Simulation summary

We ran rSCAN on monoclinic CsSiH3 [#11] and found that its average volume per atom is 21.2 Å³/atom. We ran PET-OMat-S (machine-learned potential) on trigonal MnBiSbO6 [#149] and found that its average volume per atom is 13.4 Å³/atom.